DFT results

| Compound | Symmetry | Case | Functional | Remark | Result |
|---|---|---|---|---|---|
| HfSiC2 | R3m | point defect Nb_Hf, under +2.25% of biaxial strain in the (0001) plane (on the ordered crystal's own axes), 1 in 7 | r2SCAN meta-GGA | doubtful | total magnetic moment per cell 1 μ_B |
| TaMoS4 | - | sheet | r2SCAN+rVV10 | - | electron work function 6.12 eV |
| (11-20) VInC2 surface | R3m | 8.5 Å film | DFT-LDA | - | CBM depth below vacuum 4.28 eV |
| ordered Hf0.5Ti0.5Te2 | - | free-standing 2D crystal | DFT-LDA | - | electronic DOS in a window of about ±0.4 eV centered on the Fermi energy 0.389 states/eV per atom |